Simulation summary

formula	case	theory	remark	result
hydroxylated monoclinic ZrO2(-111), with 4.5 bridging OH per nm²	surface Zr atom (bonded to 6 O, and to N of the adsorbate; 1.5 Å below the adsorbate-free surface's top heavy atom) beside the adsorbed product of the step O-Zr(C5H5)(NMe2)2* → O-ZrH(C5H5)(NMe2)* + MeN=CH2 (earlier: ZrCp(NMe2)3 binds at O-H and loses NMe2 as HNMe2), coverage 0.75 per nm²	HSE06 ΔSCF on r2SCAN+rVV10 geometries	its lab check passed, but had no case like this; its calibration, in a metal, may not carry over; the product may have lower forms; less sure for a transition metal in a compound	Zr 3d5/2 core ionization energy (relative to the vacuum level of the surface with no adsorbate, calibrated using one experimental peak) 186.05 eV
bare Cu(111)	Zr atom (bonded to 3 N and 5 C) of intact adsorbed ZrCp(NMe2)3, coverage 0.67 per nm²	RPBE ΔSCF on r2SCAN+rVV10 geometries	its lab check passed, but had no case like this; its calibration, in a metal, may not carry over; less sure for a transition metal in a compound	Zr 3d5/2 binding energy (referenced to the Fermi level, calibrated to one measured line) 180.72 eV
F/Si(100)-(2×1) (1 ML, one F per dimer atom)	Zr atom (in C8H24N4Zr; bonded to 4 N, and to 2 F of the surface) of reacted Zr(NMe2)4 (split into C4H12F2N2Zr (with F2 from the slab, with no bond to the surface) and 2 × C2H6N (on Si)), surface coverage 0.85 nm⁻²	PBEsol ΔSCF on r2SCAN+rVV10 geometries	its lab check passed, but had no case like this; its calibration, in a metal, may not carry over; other products may be lower; less sure for a transition metal in a compound	Zr 3d5/2 core ionization energy (relative to the vacuum level of the surface with no adsorbate, calibrated using one experimental peak) 186.37 eV
β-Si3N4(0001) termination carrying 6.0 OH + 6.0 NH per nm²	Zr atom (in C11H24N3Zr; bonded to 3 N and 5 C, and to O of the surface) of reacted ZrCp(NMe2)3 (turned into C11H24N3Zr (with H from the slab, on O)), surface coverage 0.67 nm⁻²	HSE06 ΔSCF on r2SCAN+rVV10 geometries	its lab check passed, but had no case like this; the surface is metastable, as it has a lower form; its calibration, in a metal, may not carry over; other products may be lower; less sure for a transition metal in a compound	Zr 3d5/2 core ionization energy (relative to the vacuum level of the surface with no adsorbate, calibrated using one experimental peak) 186.02 eV